orthorhombic GaCuAu4 [Cmmm, orthorhombic], (100) face, 8.3 Å film by AM05 (remark: doubtful: it includes the strain energy of another functional's geometry) → surface energy 1.35 J/m²
monoclinic AuPd5 [C2/m, monoclinic], (010) face, 12.4 Å film by DFT-r2SCAN → surface energy 1.77 J/m²
tetragonal Bi2PdRuHf2 [I-42d, tetragonal], (010) face, 4.5 Å film by DFT-r2SCAN (remark: doubtful: it includes the strain energy of another functional's geometry) → surface energy 1.26 J/m²
tetragonal TaZr2Ge2 [P4/mbm, tetragonal], (100) face, 10.4 Å film by DFT-HSE06 (remark: doubtful: it includes the strain energy of another functional's geometry) → surface energy 2.57 J/m²
hexagonal HfN (hafnium nitride) [P63/mmc, hexagonal], (10-10) face, 5.4 Å film by vdW-DF-cx (remark: doubtful: it includes the strain energy of another functional's geometry) → surface energy 2.54 J/m²
monoclinic Ga2La3Ge4 [C2/m, monoclinic], (001) face, 8.5 Å film by r²SCAN+SOC (remark: doubtful: it includes the strain energy of another functional's geometry) → surface energy 0.63 J/m²
orthorhombic Cu5CoY6 [Immm, orthorhombic], (001) face, 14.4 Å film by DFT-HSE06 (remark: doubtful: it includes the strain energy of another functional's geometry) → surface energy 1.10 J/m²
cubic In3Yb [Pm-3m, cubic], (111) face, 5.3 Å film by SevenNet-0 (machine-learned potential) → surface energy 0.45 J/m²
half-Heusler ScNiSb [F-43m], (110) surface, 8.5 Å film by PET-OMat-S (machine-learned potential) → surface energy 1.33 J/m²
tetragonal VHf4N4 [I4/m, tetragonal], (100) face, 3.4 Å film by DFT-HSE06 (remark: doubtful: it includes the strain energy of another functional's geometry) → surface energy 1.81 J/m²
PdIn2 [I4/mcm], (100) surface, 13.1 Å film by DFT-PBEsol → surface energy 1.00 J/m²
tetragonal Fe2USi2 [I4/mmm, tetragonal], (100) face, 7.8 Å film by SOGGA (remark: doubtful) → surface energy 2.74 J/m²
tetragonal Li2KF3 [I4/mmm, tetragonal], (100) face, 9.4 Å film by PET-MAD-S 1.6 (machine-learned potential) → surface energy 0.53 J/m²
tetragonal Zn2OS [I-42d, tetragonal], (110) face, 8.7 Å film by SevenNet-0 (machine-learned potential) → surface energy 0.52 J/m²
LiSnBr3 [R3c], (11-20) surface, 7.2 Å film by rev-vdW-DF2 (remark: doubtful: it includes the strain energy of another functional's geometry) → surface energy 0.26 J/m²
Ruddlesden-Popper Cd2Rb3Cl7, (100) face, 7.8 Å film by SevenNet-l3i5 (machine-learned potential) → surface energy 0.14 J/m²